Simulation summary

| compound | system | method | remark | result |
|---|---|---|---|---|
| bare amorphous HfO2 substrate | reaction [C2H6N]* + HfCl4 → Cl* + [C2H6N]HfCl3* at a full inhibitor layer of (dimethylamino)trimethylsilane (bound by SiMe3(NMe2) → SiC3H9* + C2H6N*; 0.8 per nm²), lateral cell area 1.19 nm², under 10 Pa of gas | transition-state theory on HSE06-D3(BJ)//r²SCAN+rVV10 | not checked against measurements; a higher saddle may lie on the way; an upper limit; one patch of a glass that a learned potential made; with estimated vibrations | base-10 logarithm of the reactive sticking coefficient, 250 °C 0.0 |
| the gas-phase reaction WF6 + SiH3NHSiH3 → W(N(SiH3)2)F5 + HF | second reactant: a molecular model of an imide bridge; surface modeled: silicon nitride | transition-state theory with Eckart tunneling on ωB97M-V//ωB97X-D3(BJ) | not checked against measurements | decadic logarithm of the fraction of reactive collisions in the infinite-pressure limit at 100 °C -21.5; decadic logarithm of the fraction of reactive collisions in the infinite-pressure limit at 200 °C -18.2; decadic logarithm of the fraction of reactive collisions in the infinite-pressure limit at 300 °C -16.1; decadic logarithm of the fraction of reactive collisions in the infinite-pressure limit at 400 °C -14.5 |